## H-covered Si(110), reaction GaCH3(g) + H* → GaH(CH3)* (insertion in a surface bond) at a surface Si atom, 1.25 nm² cell
r2SCAN+rVV10 results
zero-point correction to the barrier height measured from the adsorbed reactants: -0.01 eV
ZPE contribution to the barrier height measured from the separated reactants: 0.01 eV
ZPE correction to the pre-reaction adsorption energy: 0.02 eV
zero-point correction to the reaction energy (from the separated reactants to the product): 0.06 eV

## low-cristobalite SiO2(101) with 4.9 single silanol groups per square nanometre, reaction Hf-O-H* + TiCl4 → Hf-O-TiCl3* + HCl (next cycle's ligand exchange; following O-H* + HfCl4 → O-HfCl3* + HCl and then O-HfCl3* + H2O → O-HfCl2(OH)* + HCl and then O-HfCl2(OH)* + H2O → O-HfCl(OH)2* + HCl and then O-HfCl(OH)2* + H2O → O-Hf(OH)3* + HCl; the grafted Hf is bonded to one O and one OH of the surface), 1.63 nm² cell
r2SCAN+rVV10 results
remark: other bonds change too
ZPE correction to the activation barrier, measured from the start of the path: -0.14 eV
zero-point vibrational energy (ZPVE) correction to the TS energy, relative to the separated reactants: -0.10 eV
change in the reaction energy on including ZPE, for separated reactants going to separated products: -0.11 eV